- reconstructed bare monoclinic HfO$_{2}$(001), then sulfur-substituted (S for O, 8.5 per 100 Å²), recoil ejection of Hf from the surface, kick along the outward normal to the Hf atom, which has 2 Hf-O and 4 Hf-S bonds to the surface and lies 1.38 Å below the highest atom, 1.06 nm² cell at 0 K, one trajectory after a recoil of 14.1 eV, the departing fragment being the kicked atoms with any ligands that hung on them, less any that have broken away: r2SCAN molecular dynamics (remark: may be off, as the trajectory didn't conserve energy well) backward pull on the departing fragment at 123.25 fs 4.12 eV/Å, backward pull on the departing fragment at 153.25 fs 5.49 eV/Å, backward pull on the departing fragment at 204.25 fs 4.08 eV/Å, backward pull on the departing fragment at 303.25 fs 0.55 eV/Å